First-principles data

- BaF8Sr3 (space group R-3m): PBEsol formation enthalpy -3.9 eV/atom
- Ca4O6Pd (space group R-3c), (0001) biaxial strain, ε = -2.4%: r2SCAN a 9.076 angstrom, lattice constant c 11.39 angstrom, theoretical density 4.447 g/cm³, average nearest-neighbor distance 2.152 angstrom, shortest Pd–neighbor distance in the first coordination shell 2.013 angstrom, distance from palladium to the furthest atom in its first coordination sphere 2.013 angstrom
- NbO4Sc (space group Pmn2_1), under uniaxial strain of -3% in the [001] direction: PBEsol a 3.384 angstrom, b lattice parameter 7.690 angstrom, lattice constant c 5.147 angstrom, theoretical density 5.005 g/cm³, average nearest-neighbor distance 1.957 angstrom, shortest O–neighbor distance in the first coordination shell 1.840 angstrom
- MgSnO2 (space group Cm): SevenNet-l3i5 (machine-learned potential) cell volume per atom 16 Å^3/atom
- In2NSb (space group P3m1): PW91 DOS near EF (about ±0.2 eV) 0.326 states/eV per atom, mean magnitude of the group velocity on the Fermi surface 4.212 10⁵ m/s
- Sc2NiZn (space group P63cm): PBE cell volume per atom 18 Å^3/atom
- FeMnNi2 (space group P3m1), constrained to the FePtNi2 lattice: PBE average nearest-neighbor distance 2.555 angstrom, average distance from the Mn site to its 12 nearest neighbors 2.633 angstrom
- AgCrSeTe (space group R3m): SevenNet-0 (machine-learned potential) cell volume per atom 24 Å^3/atom